Simulation summary

Within HISS+SOC, Ag1 Mg4 Rh1 (P4/mmm) is found to have a calculated band gap of 0.0 eV. Within evGW0@PBEsol, SnSi5C6 (P3m1) is found to have a calculated band gap of 1.5 eV. Within HSE, rhombohedral LaGaO3 (R-3c) (+1.2% biaxial strain in the (0001) plane) is found to have a calculated band gap of 5.2 eV. Measurements on unstrained LaGaO3 (orthorhombic perovskite, Pnma) find a band gap of 4.4 eV. O8 S1 Se1 W2 (Cm) was studied in r²SCAN, where its calculated band gap equals 0.2 eV. Within LDA, Ge1 Si2 Sn1 (Fmm2) (uniaxial strain ε = +1% along [001]) is found to have a calculated band gap of 0.0 eV. Within LDA, C1 N2 Ni1 (P-6m2) is found to have a calculated band gap of 0.0 eV. Ag1 B2 Cu1 S4 (I-4) ((100) in-plane biaxial strain of +2.4%, no out-of-plane cell relaxation) was studied in HSE, where its calculated band gap equals 3.0 eV. Br2 Cl1 In1 Mg1 (P4/mmm) (uniaxial strain ε = +3% along [110]) was studied in r²SCAN, where its calculated band gap equals 3.1 eV. C1 Li1 Sc1 (F-43m) (uniaxial strain ε = +2% along [111]) was studied in PBE0, where its calculated band gap equals 2.3 eV. Li2 Mg1 Si1 Te4 (I-42m) (uniaxial strain ε = +2% along [100]) was studied in MN12-L, where its calculated band gap equals 1.8 eV. C2 Sr1 (C2/m) was studied in HSE, where its calculated band gap equals 3.7 eV. BeCdSeTe (Pmm2) was studied in HISS, where its calculated band gap equals 2.2 eV. Within HSE, Al3 As5 In3 P1 (P3m1) is found to have a calculated band gap of 1.5 eV. Within r²SCAN+SOC, Cd1 Ge2 (R-3m) is found to have a calculated band gap of 0.0 eV. Cl3 H1 Rb4 (Cmmm) (under 4 GPa) was studied in PBEsol+D3(BJ), where its calculated band gap equals 4.0 eV. Ca2 Cl1 N1 (R-3m) was studied in HSE, where its calculated band gap equals 3.5 eV. La3ScS (Pm-3m) was studied in WC, where its calculated band gap equals 0.0 eV. Within GGA-PBEsol, Mg3 O5 Zn2 (R-3m) (under 6 GPa) is found to have a calculated band gap of 3.0 eV. Within GFN1-xTB (tight binding), HfSi3C4 (R3m) is found to have a calculated band gap of 1.3 eV. Within r²SCAN+D3(BJ), Hf1 N1 Ta2 (P4/nmm) (under 6 GPa) is found to have a calculated band gap of 0.0 eV. Mg2SnSiP4 (I-4) was studied in HSE, where its calculated band gap equals 2.3 eV. CaZnHf2O6 (Imm2) was studied in HSE, where its calculated band gap equals 5.0 eV. Cs1 Ga1 I5 K3 (P1) was studied in HSE, where its calculated band gap equals 3.8 eV. Within rSCAN, Ag1 Al4 Cu2 (I4/mmm) (lattice fixed to that of RhCu<sub>2</sub>Al<sub>4</sub>) is found to have a calculated band gap of 0.0 eV.